Within DFT (PBEsol), Fe on Al's site in L12 Al3Sc (Pm-3m) (remark: not checked against measurements) is found to have a strain derivative of the defect formation energy for uniaxial stress along [100] (tensile strain positive), maximum over defect orientations of 20 meV/%.
A Zn atom (bonded to 4 O at 1.90 to 2.10 Å) (the higher in coupling of 2 such) in In-Ga-Zn oxide (amorphous, 1:1:4 metal atomic ratio) (quenched sample no. 2, free of defects) was studied in HSE06 on r2SCAN geometries (remark: such values missed their lab check; a learned potential made the glass), where its C_Q(⁶⁷Zn) equals 30.4 MHz.
an adlayer of NO on Ni/Si-terminated NiSi(111) (1.16 nm² cell) was studied in RPBE//rev-vdW-DF2 (remark: not checked against measurements; the surface itself rearranges; lies above a mixture of thinner and denser layers in rev-vdW-DF2), where its average binding energy per adsorbate at 6.0 per nm², with negative meaning bound equals -1.53 eV.
Within HSE06 hybrid DFT, Ru2CaP2 (I4/mmm) (DFT-r2SCAN optimised crystal structure) is found to have a product of bulk resistivity and electron mean free path for current along a, with constant mean free path of 22.1 ×10⁻¹⁶ Ω m², a product of bulk resistivity and electron mean free path for current along c, with constant mean free path of 14.6 ×10⁻¹⁶ Ω m² and a ρ_0λ from the directionally averaged conductivity in the constant-mean-free-path approximation of 18.8 ×10⁻¹⁶ Ω m².
A freestanding 1.12-nm-thick (111)-oriented thin film of AlRh (Pm-3m) (13 atomic planes, both outermost planes Al, [10-1] transport at 300 K) was studied in r2SCAN meta-GGA (remark: not checked against measurements), where its width-normalized ballistic conductance equals 8.37 G₀/nm, its ballistic Landauer conductance per cross-sectional area G/A equals 0.580 ×10¹⁵ S/m², its ratio of ballistic conductance per cross-sectional area to that of the bulk equals 1.41 and its σ/σ_bulk (same constant τ) equals 0.953.
Within r2SCAN meta-GGA, a regular Hf-O bond near the interface of HfO2 on Si(001) (1.7 Å into the amorphous HfO2 from interface 1, the upper (001) face of Si against HfO2, total charge 0, reaction: among the atoms of Hf-O + H2, a step that breaks Si-O and H-H and forms Si-H, O-Hf and O-H) (remark: one path at one site in one model; an end point may not be fully relaxed; not checked against measurements) is found to have a final-state energy on the reaction path, measured from the unreacted neutral site and isolated H2 of 1.65 eV.
a-In-Ga-Zn-O (In:Ga:Zn = 3:1:1) containing an F_i defect (site of a threefold-coordinated fluoride anion at charge -1, F–In distances of 2.23, 2.35 and 2.52 Å, Fermi energy at the conduction band edge, with respect to ½F2) was studied in DD-PBE0 (remark: a learned potential made the glass; not checked against measurements; one site in one model), where its energy required to form the defect in charge state -1 equals -3.33 eV.
an isolated pair of neutral He and Cl atoms (lowest electronic state found, positive if the Cl end is positive) was studied in scalar-relativistic r2SCAN, where its dipole moment with the atoms 2 Å apart equals -0.37 D, its dipole moment with the atoms 2.2 Å apart equals -0.23 D, its dipole moment with the atoms 2.4 Å apart equals -0.14 D and its dipole moment with the atoms 2.6 Å apart equals -0.09 D.
Within LAK on r2SCAN geometries, an In atom (bonded to 6 O at 2.09 to 2.41 Å) in amorphous indium gallium oxide with an atomic In:Ga ratio of 1:2 (quenched sample no. 2, free of defects) (remark: such values missed their lab check, which had only other elements; a learned potential made the glass; the sign means little, as η is near 1) is found to have a quadrupole coupling constant C_Q of ¹¹⁵In of -155 MHz.
perovskite SrTiO3 with 1 Ga substituting for Ti and 1 H interstitial per 4 formula units (most stable of the arrangements considered, mechanically free, symmetry Pm, pseudocubic a, b, c from shortest to longest) was studied in DFT-LDA (remark: not checked against measurements; omits the quantum motion that keeps real SrTiO3 non-polar; includes local shifts around the defects), where its average polar displacement of Ti along a equals 0.001 Å, its average Ti polar off-centering along b equals 0.104 Å and its c component of the average Ti polar displacement equals 0.000 Å.
The reaction Si-H* + BCl3 → Si-Cl* + BHCl2 on Si(110), with one H on each top Si atom (1.25 nm² cell, gas at 10 Pa) was studied in transition-state theory on optB88-vdW//r2SCAN+rVV10 (remark: r2SCAN+rVV10 missed its lab check on sticking probabilities), where its base-10 logarithm of the per-site net rate in s⁻¹ at 150 °C, assuming no competing reactions equals -7.6, its base-10 logarithm of the per-site net rate in s⁻¹ at 250 °C, assuming no competing reactions equals -6.1, its base-10 logarithm of the per-site net rate in s⁻¹ at 350 °C, assuming no competing reactions equals -5.1 and its base-10 logarithm of the per-site net rate in s⁻¹ at 450 °C, assuming no competing reactions equals -4.3.
Au diffusing by the vacancy mechanism in MoSi2 (I4/mmm) (on the Si sublattice, in a pair with one Si vacancy) was studied in r2SCAN meta-GGA (remark: not checked against measurements; activation energies built on it missed their lab check), where its E_m in the (001) plane equals 0.81 eV, its upper bound on the migration barrier for three-dimensional diffusion equals 1.83 eV and its E_saddle,max (solute hops) − E_min (solute–vacancy pair) equals 0.18 eV.
the gas-phase dissociative ionization e⁻ + SiH2=NH → SiH2N⁺ (rearranged) + H + 2 e⁻ (parent molecule: silanimine) was studied in B2GP-PLYP-D3(BJ)//ωB97X-D3(BJ) (remark: not checked against measurements), where its thermochemical onset at 0 K equals 11.64 eV.
A defect pair of a F interstitial defect and a P substitutional on Si (F_i–P_Si) in α-quartz SiO2 (charge +1, spin 1/2, about C1 symmetry, nucleus: O with 2 Si at 1.60 to 1.61 Å, 2.58 Å from the atom with the most spin) was studied in r2SCAN on HSE06 geometries (remark: HSE06, which gave the structure, may spread the hole too far; in a test radical the isotropic part was over 25% off the all-electron value), where its isotropic hyperfine interaction with the oxygen-17 nucleus equals -9.38 MHz and its electron–nuclear dipolar coupling constant T for ¹⁷O (A∥ = A_iso + 2T) equals -6.78 MHz.
Within PBEsol + Kubo-Greenwood, randomly distributed substitutional C on N sites in Ta2N (P-3m1) (mean over directions with stationary atoms, defect-to-lattice-site ratio 12.1:100, or 36% of the nitrogen positions) (remark: not checked against measurements; the extrapolation to zero broadening is over 20% unsure; may be somewhat high, as the method gives the perfect crystal a resistivity too) is found to have a residual (zero-temperature) resistivity of 5.4 μΩ cm and a specific residual resistivity of the defects ρ_0/c of 0.45 μΩ cm per % of sites.
SF6 on clean GaN(10-10) (molecularly adsorbed at 1.01 per nm²) was studied in r2SCAN+rVV10 (remark: at best metastable, as a reacted form is lower in r2SCAN+rVV10), where its surface deformation energy equals 0.00 eV, its molecular deformation energy on adsorption equals 0.02 eV, its adsorbate-surface interaction energy relative to the deformed fragments equals -0.37 eV and its nonlocal dispersion contribution to the adsorption energy equals -0.25 eV.
Within scalar-relativistic PBE0, the isolated neutral Cl–Y diatomic system (lowest-energy electronic solution found, vs. two non-interacting atoms) (remark: not checked against measurements) is found to have an interatomic potential at 0.5 Å of 1248.5 eV, an interatomic potential at 0.6 Å of 715.4 eV, an interatomic potential at 0.7 Å of 447.0 eV, an interatomic potential at 0.8 Å of 292.0 eV, an interatomic potential at 0.9 Å of 192.3 eV and an interatomic potential at 1 Å of 126.1 eV.
A Zn atom (bonded to 4 O at 1.89 to 2.07 Å) in In-Ga-Zn oxide (amorphous, 2:1:1 metal atomic ratio) (quenched sample no. 2, free of defects) was studied in r2SCAN meta-GGA (remark: such values missed their lab check; a learned potential made the glass), where its C_Q(⁶⁷Zn) equals -14.7 MHz and its EFG asymmetry parameter η equals 0.63.
Within r2SCAN-D4//ωB97X-D3(BJ), the gas-phase dissociative electron attachment e⁻ + BH2Me → BHMe⁻ + H (remark: not checked against measurements) is found to have a thermochemical onset at 0 K of 4.40 eV.
gaseous SiH2Cl (name: chlorosilyl radical) was studied in binary-encounter-Bethe (BEB) theory on Hartree-Fock orbitals with an ωB97M-V threshold (remark: not checked against measurements), where its electron-impact TICS at 10 eV equals 0.178 Å², its electron-impact TICS at 12 eV equals 0.444 Å², its electron-impact TICS at 15 eV equals 1.25 Å², its electron-impact TICS at 20 eV equals 3.09 Å², its electron-impact TICS at 30 eV equals 5.48 Å² and its electron-impact TICS at 50 eV equals 7.10 Å².
anatase TiO2(101) with 0.9 HBr per nm² adsorbed on the clean surface (lateral cell area of 1.16 nm²) was studied in r2SCAN+rVV10 (remark: from a provisional projection), where its mean ICOHP of the intact Ti–O back bonds before modification, for surface Ti bonded to 1 Br of the added atoms equals -4.78 eV and its bond-averaged ICOHP for intact back bonds from surface Ti with 1 added Br to neighboring O, after modification equals -3.98 eV.
a Si dangling bond backed by two C and one N near the nitrided SiO₂/4H-SiC(112̄0) interface (0.6 Å into the 4H-SiC from interface 1, total charge 0, reaction: Si-H + NH3 → Si-NH2 + H2) was studied in HISS (remark: one path at one site in one model; not checked against measurements), where its energy difference between final and initial states, E_f − E_i equals -0.62 eV.
Within r2SCAN meta-GGA, a Zn atom (bonded to 5 O; 3.59 Å from the defect) at an O vacancy holding one H (charge +1; as H on metal; the missing O was bonded to 1 In, 2 Ga and 1 Zn; nearest metals Ga at 1.8 Å, Ga at 2.1 Å, In at 2.2 Å, Zn at 2.4 Å and Zn at 3.6 Å) in In-Ga-Zn oxide (amorphous, 1:2:1 metal atomic ratio) (remark: not checked against measurements; a learned potential made the glass; without the cell's charged background, about 0.2 eV higher per unit of positive charge; with the core hole its sign may differ) is found to have an initial-state Zn 1s core-level shift (CLS) from the mean Zn binding energy in the defect-free film of -0.11 eV and a change in the atom's initial-state Zn 1s binding energy on introducing the defect of 0.02 eV.
Within RPBE//r2SCAN+rVV10, the reaction Al* + 3 F* + CH4(g) → Al vacancy + AlF2(CH3)(g) + HF(g) at a top Al atom (originally bonded to 2 O and 2 F) on amorphous Al2O3 with 7.2 F/nm² (lateral cell area of 1.11 nm²) (remark: r2SCAN+rVV10 missed its lab check on which materials etch; one patch of a glass that a learned potential made; the surface is metastable, as it has a lower form) is found to have an overall reaction energy, normalised to the number of atoms removed of 3.38 eV.